DFT results

crystal; system; method; remark; q (E_VBM ≤ E_F ≤ E_CBM, Si0.25Ge0.75) [e]
Ge dangling bond (backed by two Si and one Ge) with added OH near the interface of SiO2 on relaxed Si0.25Ge0.75(001); at a depth of 1.4 Å in the Si0.25Ge0.75 from interface 1; HISS; "one site in one model; shallow levels aren't counted; a lower structure may be missing; its depth differs with its charge"; 0.00